DFT results

Q: What does r2SCAN give for a Zn atom (bonded to 4 O; 2.57 Å from the defect) at interstitial H (charge +1; as a hydroxyl; nearest metals Zn at 2.3 Å, Zn at 2.5 Å, Zn at 2.5 Å, Zn at 2.6 Å and Zn at 2.7 Å) in amorphous Ga-Zn oxide (Ga:Zn = 1:5) (remark: not checked against measurements; a learned potential made the glass; without the cell's charged background, about 0.2 eV higher per unit of positive charge; with the core hole its sign may differ)?
A: The initial-state ΔBE(Zn 1s) vs. the Zn mean in the defect-free film is 0.01 eV and the initial-state Zn 1s core-level binding energy shift relative to the same atom in the defect-free structure is 0.29 eV.

Q: What does r2SCAN give for a Zn atom (bonded to 4 O; 3.94 Å from the defect) at an O vacancy (charge 0; the missing O was bonded to 1 In and 3 Zn; nearest metals Zn at 1.5 Å, Zn at 1.7 Å, Zn at 1.8 Å, In at 2.8 Å and In at 2.9 Å) in amorphous indium-zinc oxide (1:2 In:Zn) (remark: not checked against measurements; a learned potential made the glass; with the core hole its sign may differ)?
A: The initial-state ΔBE(Zn 1s) vs. the Zn mean in the defect-free film is 0.49 eV and the initial-state Zn 1s core-level binding energy shift relative to the same atom in the defect-free structure is 0.04 eV.

Task: estimate the r2SCAN result for a Zn atom (bonded to 4 O; 2.64 Å from the defect) at an O vacancy (charge +2; the missing O was bonded to 2 In and 2 Zn; nearest metals In at 2.4 Å, In at 2.5 Å, Zn at 2.6 Å, Zn at 2.6 Å and Zn at 3.4 Å) in amorphous In-Zn oxide (In:Zn = 1:5) (remark: not checked against measurements; a learned potential made the glass; without the cell's charged background, about 0.2 eV higher per unit of positive charge; with the core hole its sign may differ).
Answer: initial-state ΔBE(Zn 1s) vs. the Zn mean in the defect-free film 0.26 eV and initial-state Zn 1s core-level binding energy shift relative to the same atom in the defect-free structure 0.28 eV

Q: What does r2SCAN give for a Zn atom (bonded to 4 O; to 5 O without the defect; 3.99 Å from the defect) at an O vacancy holding two H (charge +2; as one H on metal and a hydroxyl; the missing O was bonded to 1 Ga and 3 Zn; nearest metals Zn at 1.9 Å, Zn at 2.0 Å, Zn at 2.3 Å, Ga at 3.1 Å and Zn at 3.4 Å) in amorphous indium gallium zinc oxide with an atomic ratio of In:Ga:Zn = 2:1:3 (remark: not checked against measurements; a learned potential made the glass; without the cell's charged background, about 0.2 eV higher per unit of positive charge; with the core hole its sign may differ)?
A: The initial-state ΔBE(Zn 1s) vs. the Zn mean in the defect-free film is 0.10 eV and the initial-state Zn 1s core-level binding energy shift relative to the same atom in the defect-free structure is 0.38 eV.